Simulation summary

Experiment gives undoped Cu2Se4SiZn (wurtz-stannite, Pmn21) a band gap of 2.2 eV (300 K, indirect). At the DD-RSH-CAM level, the point defect Cd_Zn in wurtzite-stannite Cu2Se4SiZn (1 in 4) shows a calculated widest gap near the Fermi level of 2.108 eV and a calculated gap between filled and empty levels of 2.108 eV.